First-principles data

We ran DD-r2SCAN on a defect pair of a substitutional Al atom and a substitutional Al atom in Si (total spin moment of 0 μB in the 0 charge state and 1 μB in the -1 charge state) (remark: such barriers missed their lab check, and real ones can be far lower) and found that its Marcus barrier for electron capture in charge state 0 is 0.37 eV and its Marcus hole-capture barrier, q = -1 is 0.05 eV.
We ran r2SCAN with semicore states on a Zn atom (bonded to 4 O at 1.92 to 2.14 Å) in gallium zinc oxide (amorphous, 1 Ga per 1 Zn) (defect-free, melt-quenched sample 4) (remark: such values missed their lab check; a learned potential made the glass) and found that its zinc-67 quadrupolar coupling C_Q is 32.5 MHz.
When C on B's site next to interstitial H in BN (F-43m) (charge -1, spin 1/2, about Cs symmetry, nucleus: B with 4 N at 1.49 to 1.59 Å, 2.38 Å from the atom with the most spin) is calculated with DD-PBE0 on HSE06 geometries (remark: this charge is never the stable one), the isotropic hyperfine parameter a for ¹¹B is 5.33 MHz, the ¹¹B anisotropic hyperfine constant b (A∥ = a + 2b) is 1.89 MHz, the ¹¹B quadrupolar coupling constant C_Q is -0.95 MHz and the Voronoi spin population of the atom is 0.004 electrons.
When a defect pair of F on the O site and Zn on the Al site in alpha-Al₂O₃ (charge +1, spin 1/2, about C1 symmetry, nucleus: Al with 6 O at 1.83 to 1.99 Å, 1.91 Å from the atom with the most spin) is calculated with PBEsol on HSE06 geometries, the ²⁷Al C_Q is -2.35 MHz and the Voronoi spin population of the atom is -0.004 electrons.
We ran rev-vdW-DF2 on a 3-atom Sn cluster on bare β-Si₃N₄(0001) (lowest-energy isomer identified, without surface reaction) (remark: the same calculation in r2SCAN+rVV10 missed its lab check; a cluster changed between flat and heaped in this method; the surface is metastable, as it has a lower form) and found that its cluster binding energy per atom vs. separated adatoms on the surface (positive = bound) is 0.32 eV and its E_(N−1) + E_1 − E_N (adsorbed clusters and isolated adatom) is 0.67 eV.
We ran r2SCAN + Kubo-Greenwood on PBEsol geometries on randomly placed Ni atoms on W sites in W (Im-3m, #229) (c = 3.0/100 per lattice site, no phonons, direction-averaged) and found that its residual electrical resistivity is 20.4 μΩ·cm and its ρ_res/c (c = defect concentration) is 6.8 μΩ cm per % of sites.
When an In atom (bonded to 5 O; 3.53 Å from the defect) at an O vacancy holding one H (charge +1; as H on metal; the missing O was bonded to 1 In and 3 Zn; nearest metals Zn at 1.9 Å, Zn at 2.0 Å, In at 2.3 Å, Zn at 2.6 Å and Zn at 3.4 Å) in amorphous In-Zn oxide (In:Zn = 1:2) is calculated with LAK on r2SCAN geometries (remark: such values missed their lab check, which had only other elements; a learned potential made the glass), the ¹¹⁵In C_Q is -103 MHz.
We ran LAK on r2SCAN geometries on an O atom (bonded to 3 In and 1 Zn at 2.01 to 2.36 Å) in amorphous In-Ga-Zn-O (In:Ga:Zn = 5:1:3) (defect-free, melt-quenched sample 6) (remark: such values missed their lab check; a learned potential made the glass) and found that its ¹⁷O quadrupole coupling C_Q (eQV_zz/h) is -2.74 MHz.
We ran r2SCAN+rVV10 on interstitial Ti in orthorhombic Sb₂Se₃ and found that its Bader charge of the Ti atom in charge state +4 is 1.67 e, its Bader charge of the Ti atom in charge state +3 is 1.55 e, its Bader charge of the Ti atom in charge state +2 is 1.43 e, its Bader charge of the Ti atom in charge state 0 is 1.56 e, its Bader charge of the Ti atom in charge state -1 is 1.46 e and its Bader charge of the Ti atom in charge state -2 is 1.49 e.
When the band of the Cu-O stretch of O bonded to three Cu and Hf (mixed with the antisymmetric Hf-O stretch of O bonded to three Cu and Hf; the lower in wavenumber of 2 such; one mode per cell) at the reacting site after the step HfCl4 → HfCl3* + Cl* on bare Cu2O(111) (1.2 nm² cell) is calculated with rev-vdW-DF2 (remark: such values missed their lab check in r2SCAN+rVV10; another termination may be more stable; the product may have lower forms), the band position (harmonic approximation) is 639 1/cm.
We ran TASK on r2SCAN+rVV10 geometries on a shorted capacitor of wurtzite Al0.67Sc0.33N (0001) on Pt(111) and under Hf-ended HfN(111) (8 cation planes thick, ordered alloy with zigzag chains of the rarer cation, fcc Pt and rock-salt HfN strained to fit the film, abrupt single-domain model) (remark: not checked against measurements) and found that its Δ[(φ_n,top + φ_n,bottom)/2] between polarization states (up − down) is -0.59 eV.
We ran optB88-vdW//rev-vdW-DF2 on SiH₂I₂* dissociation into SiHI₂* and H* on the Si-terminated (112) surface of tetragonal MoSi₂ with 14.5 preadsorbed F atoms per nm² (1.24 nm² of surface per periodic cell) (remark: the same calculation in rev-vdW-DF2 missed its lab check on clean surfaces' barriers; the surface itself rearranges; an adsorbed state may be short-lived; the layer has a lower arrangement that the search missed; the layer rearranges into a higher form than its reference, and a lower one may exist; may include a further rebuilding of the surface) and found that its barrier height from the adsorbed reactant to the transition state is 1.31 eV.
When an O atom (bonded to 4 Zn; 2.86 Å from the defect) at interstitial H (charge -1; as a hydroxyl; nearest metals Zn at 2.4 Å, Zn at 2.4 Å, Ga at 2.5 Å, Zn at 2.9 Å and Zn at 3.1 Å) in gallium zinc oxide (amorphous, 1 Ga per 2 Zn) is calculated with r2SCAN meta-GGA (remark: such values missed their lab check; a learned potential made the glass; metals trap two of the electrons, and in HSE06 such forms are almost never as stable as charge +1; includes a lasting rearrangement of the glass), the ¹⁷O quadrupole coupling C_Q (eQV_zz/h) is -1.36 MHz and the electric field gradient asymmetry parameter is 0.89.
We ran r2SCAN meta-GGA on a defect pair of Hf on the Al site and Si on the Al site in AlN (charge 0, C1 symmetry, atom: the defect's Si, with 4 N as neighbours) and found that its largest principal self-force constant with all other atoms frozen is 27.1 eV/Å², its on-site force constant along the intermediate principal axis (all other atoms fixed) is 24.3 eV/Å² and its on-site force constant along the softest direction (all other atoms fixed) is 12.6 eV/Å².
We ran r2SCAN meta-GGA on a free-standing 0.39 nm thick (101) film of SiTa₂ (I4/mcm, #140) (slab of 6 atomic planes cleaved to leave Ta 0.34 Å above the underlying Si plane on each face, conduction along [010] at 300 K) (remark: not checked against measurements) and found that its Sharvin conductance per width G_Sh/W at a Fermi-level offset of -0.2 eV is 4.45 G₀/nm, its Sharvin conductance per width G_Sh/W at a Fermi-level offset of -0.1 eV is 3.73 G₀/nm, its Sharvin conductance per width G_Sh/W at a Fermi-level offset of +0.1 eV is 3.10 G₀/nm and its Sharvin conductance per width G_Sh/W at a Fermi-level offset of +0.2 eV is 2.54 G₀/nm.
We ran r2SCAN+rVV10 on a single Ag adatom on two layers of pseudomorphic Ag on Mo(110) (remark: the added element's arrangement is assumed) and found that its shortest distance to an Ag atom at the most stable adsorption site is 2.74 Å, its height above the topmost atom of the clean surface at the most stable adsorption site is 2.00 Å, its Bader charge at the most stable site is 0.00 e and its absolute Hirshfeld spin moment of the adatom at its most stable site is 0.00 μB.
We ran r2SCAN meta-GGA on AlCo (Pm-3m, #221) (relaxed [111] tensile loading at a fixed hydrostatic pressure of 8 GPa, with the pressurized crystal as the stress and strain reference) (remark: run without spin, though a magnetic state lies lower at the highest stress) and found that its H(ε = 30%) − H(ε = 0) in tension is 562.1 meV/atom and its H(ε = 32.5%) − H(ε = 0) in tension is 619.2 meV/atom.
We ran rev-vdW-DF2 on an ordered monolayer of the carboxylic acid C12H24O3 (R-COOH → RCOO* + ½ H2, R = 11-hydroxyundecyl) on bare Ni(111) (remark: not checked against measurements; a small difference, which magnifies errors) and found that its grafting energy per additional molecule between grafting densities of 3.85 and 4.81 nm⁻² (negative = favourable) is -1.7 eV and its grafting energy per additional molecule between grafting densities of 4.81 and 5.50 nm⁻² (negative = favourable) is -1.5 eV.
We ran DFT-LDA on rutile-structured TiO₂ with O-site S substitution (1 in 16 f.u.) (stress-free, space group Fmm2, the ideal rutile cell's axes a ≤ b) (remark: not checked against measurements; the rutile cell can't hold a distortion that may lower it; the cell is polar, so this may be a frozen ferroelectric's response; undoped rutile TiO2 comes out much too soft; includes local shifts around the defects) and found that its ionic polarization P_ion (nominal charges) is 2.7 μC cm⁻².
We ran rev-vdW-DF2 on the band of the C-C stretch of CH bonded to two C and Ru (mixed with the bend of CH bonded to two C and Ru; the 4th highest in wavenumber of 4 such; one mode per cell) at the reacting site after the step Ru(EtCp)2 → C14H17Ru* + H* (Ru(EtCp)2 dissociates at a C-H bond of an ethyl's CH3) on (2×2)-O/Ir(111), 0.25 ML in fcc hollow sites (cell covering 1.0 square nanometres) (remark: the product may have lower forms) and found that its average interatomic distance in the bonds that stretch is 1.435 Å.
We ran HSE06 hybrid DFT on a defect pair of Hf on the Y site and interstitial H in cubic O₃Y₂ (charge +1, spin 1/2, on the Y site with 6 O at a mean 2.28 Å, about C1 symmetry, nucleus: O with 4 Y at 2.27 to 2.33 Å and 1 H at 2.38 Å, 2.38 Å from the atom with the most spin) (remark: this charge is never the stable one) and found that its p-orbital spin population in the atom's PAW sphere is 0.080 electrons.
We ran HSE06//r2SCAN+rVV10 on the removal of one surface atom as GaF3(g) on GaN(10-10) terminated by one NH₂ per top Ga and one H per top N, loaded with 4.1 HF/nm² (simulation cell with a 0.99 nm² cross-section parallel to the surface) (remark: not checked against measurements; an upper bound) and found that its removal energy at the easiest site found, with any ligands taken from the surface is 4.71 eV.
When Zn+Sn co-substituted AlN in the zinc blende structure (cation site fractions: Zn 8.33%, Sn 8.33%) (zero pressure, one Al₄₀Zn₄Sn₄N₄₈ SQS) is calculated with r2SCAN meta-GGA (remark: not checked against measurements), the lattice parameter a is 4.434 Å.
When a defect pair of Sn on the Ga site and a missing Ga atom in AsGa (most stable configuration of each charge state) is calculated with HSE06 hybrid DFT, the variation in defect formation energy with Fermi level at the top of the valence band, charge state -1, isotropic volume change of -1.5% is -39 meV, the variation in defect formation energy with Fermi level at the top of the valence band, charge state -1, isotropic volume change of +1.5% is 21 meV, the strain-induced change in formation energy of the defect in charge state -1 with the Fermi level at the valence band maximum, most favourable orientation, (001) biaxial strain of +2% is -159 meV, the change in defect formation energy at -1% strain under uniaxial stress along [110] for charge state -1, most favorable orientation, Fermi level at the VBM is -108 meV and the change in defect formation energy at +1% strain under uniaxial stress along [110] for charge state -1, most favorable orientation, Fermi level at the VBM is -51 meV.